Calculated properties

[PBEsol] LiBF4 (#141): D_calc = 2.62 g/cm3; vs lab value: LiBF4 (P3121): density = 1.967 g/cm³
[r2SCAN] SrCdO2 (#152): D_calc = 5.38 g/cm3, cohesive energy per atom = 4.15 eV per atom
[r2SCAN] CaHg3 (#194): D_calc = 10.85 g/cm3, E_compound − E_competing phases = -39 meV per atom, cohesive energy per atom = 1.30 eV per atom, D(E_F) = 0.41 per eV per atom
[PBEsol] LiZr3P4 (#65): D_calc = 4.70 g/cm3, D(E_F) = 0.26 per eV per atom
[r²SCAN+rVV10] La4GeI5 (#12): D_calc = 5.48 g/cm3, E_compound − E_competing phases = 10 meV per atom, cohesive energy per atom = 4.37 eV per atom, D(E_F) = 0.50 per eV per atom
[r2SCAN] CeRhSb (P63mc): D_calc = 8.75 g/cm3, cohesive energy per atom = 5.03 eV per atom, D(E_F) = 1.445 per eV per atom
[r²SCAN+rVV10] KLuF4 (#63): D_calc = 4.33 g/cm3, E_compound − E_competing phases = 92 meV per atom, cohesive energy per atom = 5.43 eV per atom; vs lab value: KLuF4 (phase not stated): density = 5.2 g/cm³
[PBE] LiMgPt (#216): D_calc = 6.52 g/cm3, E_compound − E_competing phases = 228 meV per atom, cohesive energy per atom = 3.30 eV per atom, D(E_F) = 0.51 per eV per atom
[r2SCAN] Li3IrPd2 (#187): D_calc = 8.72 g/cm3
[r2SCAN] K2AlBiH2 (#44): D_calc = 3.44 g/cm3, E_compound − E_competing phases = -23 meV per atom, cohesive energy per atom = 2.44 eV per atom
[r²SCAN+rVV10] RbNaSnF6 (Pbcn): D_calc = 4.04 g/cm3, E_compound − E_competing phases = 5 meV per atom, cohesive energy per atom = 4.20 eV per atom
[r2SCAN] HfBeB (#47): D_calc = 9.73 g/cm3, cohesive energy per atom = 6.07 eV per atom, D(E_F) = 0.371 per eV per atom